{"compound": "In5Bi3", "space_group": "Cmmm", "method": "r2SCAN+rVV10", "6p-projected electron count per Bi site in the occupied bands": 3.0, "mean energy of the filled bismuth 6p states measured from the Fermi level [eV]": -2.87}
{"compound": "Y2Ir7", "space_group": "R-3m", "method": "r²SCAN", "4d-projected electron count per Y site in the occupied bands": 2.1, "mean energy of the filled yttrium 4d states measured from the Fermi level [eV]": -2.82, "5d-projected electron count per Ir site in the occupied bands": 7.9, "mean energy of the filled iridium 5d states measured from the Fermi level [eV]": -3.16}
{"compound": "RbTb(SeO4)2", "space_group": "P-3", "method": "r²SCAN", "4p-projected electron count per Rb site in the occupied bands": 6.0, "occupied Rb 4p band center relative to the valence band maximum [eV]": -7.78, "5d-projected electron count per Tb site in the occupied bands": 1.2, "occupied Tb 5d band center relative to the valence band maximum [eV]": -3.12, "4p-projected electron count per Se site in the occupied bands": 1.4, "occupied Se 4p band center relative to the valence band maximum [eV]": -5.03}
{"compound": "RaSrCu3AmO7", "space_group": "Pmm2", "method": "r2SCAN+U", "2p-projected electron count per O site in the occupied bands": 5.1, "mean energy of the filled oxygen 2p states measured from the Fermi level [eV]": -3.10}